2H-WSe2 (P63/mmc, hexagonal), O-P pair (OSe–PSe), 2H polytype, at the measured lattice, charge -1, C3v symmetry / r2SCAN / interatomic distance d_O–W from the defect O, averaged over 3 adjacent W atoms: 2.070 Å / interatomic distance d_P–W from the defect P, averaged over 3 adjacent W atoms: 2.434 Å / total magnetic moment (spin contribution): 0 μ_B